Calculated properties

Formula  Symmetry  System  Method  Shortest Ta–N bond length at peak stress among bonds present in the unstrained crystal [Å]  Longest Ta-N distance at maximum stress among pairs that are neighbours in the undeformed lattice [Å]
tantalum nitride  P-62m, No. 189  ε polymorph, pulled along [10-10] with the five other stress components held at zero  r2SCAN  2.03  2.32